First-principles data

| Compound | Case | Theory | Remark | Result |
|---|---|---|---|---|
| gamma-cupric molybdate | (010) face, O-terminated, with MoO, Cu, O, O and O beneath | DFT-r2SCAN | - | perpendicular relaxation of the outermost oxygen atoms away from the slab's central plane 0.21 Å |
| tetragonal perovskite strontium zirconium trioxide | Fe dopant on a Zr site (FeZr) | r2SCAN with HSE06 band edges | further charges may be stable; The perfect crystal gains by a distortion that a defect or a carrier set off in another calculation, so it is probably unstable at 0 K, and these numbers are for the undistorted form | trap level E_t − E_v (-2/-1) 4.00 eV; trap depth E_c − E_t (-2/-1) 1.22 eV |